Calculated properties

With r²SCAN, we obtain for MgCdS2 in R3m a lowest optical phonon at the zone centre (negative if imaginary) of 62.56 cm⁻¹, a mean lattice thermal conductivity at 300 K of 12.99 W/(m K), a lattice thermal conductivity across the c axis at 300 K of 14.93 W/(m K) and a mean lattice thermal conductivity at 300 K with a single isotope of each element of 13.51 W/(m K).
Calculations on ordered HgSe₀.₇₅Te₀.₂₅ in R3m, No. 160 (-2.4% biaxial strain in the (11-20) plane) with PET-MAD-S 1.6 (machine-learned potential) yield a lowest optical phonon at the zone centre (negative if imaginary) of 11.87 cm⁻¹.
With GGA-PBEsol, we obtain for K2CdSnS4 in C2 (+0.8% uniaxial strain along [010]) a lowest optical phonon at the zone centre (negative if imaginary) of 56.32 cm⁻¹, a mean electronic relative permittivity of 4.688 and a long-wavelength refractive index (mean over directions) of 2.165.
Calculations on CoNb₄PdTi₆ in I4/mmm, No. 139 with MACE-MPA-0 (machine-learned potential) yield a lowest optical phonon at the zone centre (negative if imaginary) of 70.52 cm⁻¹.
Calculations on CdGa₂O₄ in P4̄2m, No. 111 with SevenNet-l3i5 (machine-learned potential) yield a lowest optical phonon at the zone centre (negative if imaginary) of 87.93 cm⁻¹.
With GGA-PBEsol, we obtain for SiO2 in Ama2 a lowest optical phonon at the zone centre (negative if imaginary) of 31.13 cm⁻¹.
With r²SCAN, we obtain for Ag₂Se₃Si in P2₁/c, No. 14 a lowest optical phonon at the zone centre (negative if imaginary) of 27.29 cm⁻¹.
Calculations on VRu2Zn in P4/mmm (at 8 GPa) with GGA-PBEsol yield a lowest optical phonon at the zone centre (negative if imaginary) of 78.79 cm⁻¹.
With r²SCAN, we obtain for HRbS in Cmcm, No. 63 a lowest optical phonon at the zone centre (negative if imaginary) of 48.44 cm⁻¹, a mean electronic relative permittivity of 2.699 and a long-wavelength refractive index (mean over directions) of 1.643.
With MEAM (force field), we obtain for MnFe in Cmmm a lowest optical phonon at the zone centre (negative if imaginary) of 84.60 cm⁻¹.
Calculations on BiCaN in Pmmn, No. 59 with GGA-PBEsol yield a lowest optical phonon at the zone centre (negative if imaginary) of 23.28 cm⁻¹.
With r²SCAN, we obtain for Mg₂O₄Ti in Imma, No. 74 a lowest optical phonon at the zone centre (negative if imaginary) of 173.3 cm⁻¹.